DFT results

## bare TiN(100), Cl atom (in Cl3Si; bonded to Si) of reacted SiCl4 (split into Cl3Si (on Ti) and Cl (on Ti)), coverage 0.86 per nm²
PBEsol ΔSCF on r2SCAN+rVV10 geometries results
remark: its lab check passed, but had no case like this; other products may be lower; a charge-transfer final state, so the main line may lie higher
binding energy of the Cl 2p3/2 photoemission line (zero at the Fermi level, calibrated using one measured line): 199.64 eV